monoclinic Ta₂W₂O₁₁ (C2) / r2SCAN+U / static dielectric constant 33.8
orthorhombic ScGeSbTe₄ (Pnma), temperature: 900, bands: hse06, carriers: holes, doping: 19 / AMSET without the carriers' screening of phonons (r2SCAN's bands fitted to HSE06's, with spin-orbit coupling) / mobility of holes at 900 K by AMSET 35 cm²/(V s) / mobility of holes at 900 K by AMSET along the second-best axis 38 cm²/(V s) / share of polar phonons in the pure crystal's scattering of holes at 900 K 87 % / rate at which polar phonons scatter holes in the pure crystal at 900 K 110.3 per ps / mobility with 10¹⁹ holes per cm³ at 900 K by AMSET 33 cm²/(V s) / conductivity with 10¹⁹ holes per cm³ at 900 K by AMSET 67 S/cm
monoclinic GaP (gallium phosphide) (Cm), (401) surface / r2SCAN / surface energy 0.88 J/m²; vs experiment: GaP (F-43m): surface energy 2.6 J/m² (single crystal, (100) face, indentation bend fracture)
Sr3Bi2O (Pbam), (110) surface / r2SCAN+rVV10 / surface energy 0.66 J/m²